First-principles data

MS2 run on trigonal Nb1 S2 Se4 Sn2 in P3m1, +2.4% biaxial strain in the (0001) plane finished: density of states within about 0.2 eV of the Fermi energy = 0.577 states/eV per atom
WC run on tetragonal Ta2B (tantalum boride) in I4/mcm finished: density of states within about 0.2 eV of the Fermi energy = 0.479 states/eV per atom
DFT (PBEsol) run on Pb4HgS4Te in I4/m finished: density of states within about 0.2 eV of the Fermi energy = 0.225 states/eV per atom
DFT (PBEsol) run on tetragonal Sc4FeAl3 intermetallic in P4/mmm, +2.4% biaxial strain in the (001) plane, other dimensions held finished: density of states within about 0.2 eV of the Fermi energy = 0.405 states/eV per atom, direction-averaged in-plane stress σip (positive for tension) = 4.572 GPa
HSE06 hybrid DFT run on NaCl-type USb finished: density of states within about 0.2 eV of the Fermi energy = 0.193 states/eV per atom, degree of spin polarisation around EF = 59.61 %, maximum site-projected spin moment = 2.768 μ_B [lab value: ordered moment = 2.82 μB (rock-salt, for U, neutron scattering)]
MGGAC run on Co3PdNi4 in C2/m (remark: doubtful: the run may have ended in a false, metastable or unconverged electronic or spin state) finished: density of states within about 0.2 eV of the Fermi energy = 0.782 states/eV per atom, degree of spin polarisation around EF = -67.73 %, maximum site-projected spin moment = 2.024 μ_B
HSE06 hybrid DFT run on hexagonal Mg2CoAl intermetallic in P63/mmc finished: density of states within about 0.2 eV of the Fermi energy = 0.523 states/eV per atom
DFT-LDA run on triclinic Ag5PdAl intermetallic in P1, at 16 GPa finished: density of states within about 0.2 eV of the Fermi energy = 0.285 states/eV per atom
DFT-LDA run on hexagonal close-packed Sn finished: density of states within about 0.2 eV of the Fermi energy = 0.509 states/eV per atom
r²SCAN+rVV10 run on rhombohedral Sb3 Se4 in R-3m finished: density of states within about 0.2 eV of the Fermi energy = 0.405 states/eV per atom
HSE06 hybrid DFT run on orthorhombic MoOs3 intermetallic in Pmmn, on the lattice of CrOs3 finished: density of states within about 0.2 eV of the Fermi energy = 0.578 states/eV per atom
DFT (PBEsol) run on tetragonal Sr2RuPt3Si4 (strontium ruthenium platinum silicide) in P-4m2 finished: density of states within about 0.2 eV of the Fermi energy = 0.391 states/eV per atom, GH = 61.87 GPa, isotropic Young's modulus in the Voigt–Reuss–Hill (VRH) scheme = 160.7 GPa, elastic modulus C11 = 214.3 GPa, elastic modulus C12 = 101.5 GPa, elastic modulus C13 = 96.60 GPa